* Ta-Ni compound TaNi5 in Cmmm, -2.25% biaxial strain parallel to (001), zero out-of-plane strain: DFT-r2SCAN lowest optical phonon at the zone centre (negative if imaginary) 159.5 cm⁻¹
* Nb-Ti-Mn compound Nb2Ti3Mn in R-3m: SevenNet-l3i5 (machine-learned potential) (remark: doubtful: it relaxed to a cell whose proportions differ from the given one's by over 8%) lowest optical phonon at the zone centre (negative if imaginary) 74.89 cm⁻¹
* CsRbO2Cl in Cm: SevenNet-0 (machine-learned potential) lowest optical phonon at the zone centre (negative if imaginary) 49.00 cm⁻¹
* Cu3BS4 in I-42m: DFT-PBEsol lowest optical phonon at the zone centre (negative if imaginary) 104.6 cm⁻¹, resistivity from phonons at 300 K (in the basal plane) 33.09 μΩ cm, resistivity from phonons at 300 K (along c) 24.18 μΩ cm, electron-phonon coupling constant λ 0.259, electrons' mean free path at 300 K 7.796 nm